Calculated properties

Calculations on BCrO4V (Pnma) with r²SCAN yield a net magnetization of 0.00 μB/atom.

Calculations on F3P (P63mc) with r2SCAN+D4 yield a cell volume per atom of 17.2 Å³ per atom.